Task: estimate the r2SCAN+rVV10 result for AgInAl₄Te₈ (#5).
Answer: modulus of rigidity 18 GPa and elastic modulus 46 GPa

Q: What does r2SCAN give for Pt₂HfO₆ (#31)?
A: The modulus of rigidity is 99 GPa and the elastic modulus is 260 GPa.

Q: What does r2SCAN+D4 give for ScTeI (#59)?
A: The modulus of rigidity is 16 GPa and the elastic modulus is 38 GPa.

Task: estimate the r2SCAN result for LiNi₄O₅ (#87).
Answer: modulus of rigidity 97 GPa and elastic modulus 248 GPa

Task: estimate the r2SCAN result for Ba₁₂PdAu₆ (#148).
Answer: modulus of rigidity 7 GPa and elastic modulus 19 GPa

Q: What does r2SCAN+U give for Y₄Cr₂TaSbO₁₄ (#12)?
A: The modulus of rigidity is 111 GPa and the elastic modulus is 281 GPa.

Task: estimate the r2SCAN+rVV10 result for Cu2Se (Pca21).
Answer: modulus of rigidity 20 GPa and elastic modulus 54 GPa

Q: What does r2SCAN give for Sc₃Sb₂S (#164)?
A: The modulus of rigidity is 48 GPa and the elastic modulus is 120 GPa.

Q: What does r2SCAN give for Mg₂In₃AlO₈ (#12)?
A: The modulus of rigidity is 66 GPa and the elastic modulus is 174 GPa.

Q: What does r2SCAN give for LuTh2Si6C2N9 (P4bm)?
A: The modulus of rigidity is 77 GPa and the elastic modulus is 196 GPa.

Q: What does r2SCAN give for Sc₂ZnB₆ (#51)?
A: The modulus of rigidity is 155 GPa and the elastic modulus is 365 GPa.

Task: estimate the r2SCAN result for TlCuPSe₃ (#14).
Answer: modulus of rigidity 7 GPa and elastic modulus 19 GPa

Q: What does r2SCAN give for Li8Cu3AlSi4 (P-43m)?
A: The modulus of rigidity is 59 GPa and the elastic modulus is 139 GPa.

Task: estimate the r2SCAN+rVV10 result for TmMgAgAs₂ (#156).
Answer: modulus of rigidity 45 GPa and elastic modulus 113 GPa

Task: estimate the r2SCAN result for Y₂InGa₃O₉ (#185).
Answer: modulus of rigidity 75 GPa and elastic modulus 199 GPa

Task: estimate the r2SCAN result for CaNd₃Te₄ (#139).
Answer: modulus of rigidity 27 GPa and elastic modulus 70 GPa

Q: What does r2SCAN+rVV10 give for K5(O2)Br3 (P4/mmm)?
A: The modulus of rigidity is 11 GPa and the elastic modulus is 28 GPa.

Q: What does r2SCAN give for Zr₃SiO₈ (#121)?
A: The modulus of rigidity is 40 GPa and the elastic modulus is 114 GPa.

Q: What does r2SCAN give for Zr₂NbBeB₅ (#38)?
A: The modulus of rigidity is 229 GPa and the elastic modulus is 519 GPa.

Task: estimate the r2SCAN result for HfMn₂Co₃Sb₃ (#44).
Answer: modulus of rigidity 65 GPa and elastic modulus 164 GPa

Q: What does r2SCAN give for Co20Si3B6 (Fm-3m)?
A: The modulus of rigidity is 109 GPa and the elastic modulus is 284 GPa.

Q: What does r2SCAN+rVV10 give for InS (#194)?
A: The modulus of rigidity is 17 GPa and the elastic modulus is 44 GPa.

Task: estimate the r2SCAN result for Fe₂OsAl₂Si₃ (#2).
Answer: modulus of rigidity 129 GPa and elastic modulus 315 GPa

Task: estimate the r2SCAN+rVV10 result for Cs₃In₂As₃ (#12).
Answer: modulus of rigidity 8 GPa and elastic modulus 20 GPa